Simulation summary

## tetragonal YOF (space group P4/nmm), neutral F vacancy, F-rich
r2SCAN meta-GGA results
E_f: 6.84 eV

## C14H13N5OZn (space group P-1), neutral hydrogen vacancy (V_H), under H-rich conditions, 2i site with fractional coordinates 0.19, 0.44, 0.0
r2SCAN+rVV10 results
E_f: 1.28 eV

## Mg2SeS (space group R-3m), neutral Se vacancy, Se-rich
r2SCAN meta-GGA results
E_f: 4.38 eV

## ordered Ba0.875Sr0.125TiO3 (space group I4mm), neutral barium vacancy (V_Ba), Wyckoff 2a, (x, y, z) = (0, 0, 0.25), Ba-rich chemical potentials
r2SCAN meta-GGA results
E_f: 9.30 eV

## Ba6Fe25S27 (space group P-4m2), neutral S vacancy, site 2g at 0 0.5 0.73, S-rich
r2SCAN meta-GGA results
E_f: 2.98 eV

## 1T-ZrSe2, neutral selenium vacancy (V_Se), in the selenium-rich limit
r2SCAN+rVV10 results
E_f: 3.07 eV

## ScInO3 (space group R-3), neutral O vacancy, O-rich
r2SCAN meta-GGA results
E_f: 4.98 eV

## lammerite (Cu3(AsO4)2), neutral oxygen vacancy (V_O), lattice site 4e, (x, y, z) = (0.04, 0.18, 0.41), at the O-rich chemical potential
r2SCAN meta-GGA results
E_f: 1.97 eV

## Ba3W2O9 (space group R-3c), neutral Ba vacancy, Ba-rich
r2SCAN meta-GGA results
E_f: 9.59 eV

## Y3Sn4 (space group Cmcm), neutral Y vacancy, site 4c at 0 0.06 0.25, Y-rich
r2SCAN meta-GGA results
E_f: 3.25 eV

## ordered CsI0.25Cl0.75 (space group Cmmm), neutral cesium vacancy (V_Cs), at (0.23, 0, 0), Wyckoff 4g, in the Cs-rich regime
r2SCAN+rVV10 results
E_f: 4.63 eV

## WMo3Se8 (space group P-6m2), neutral Mo vacancy, site 1b at 0 0 0.5, Mo-rich
r2SCAN+rVV10 results
E_f: 6.02 eV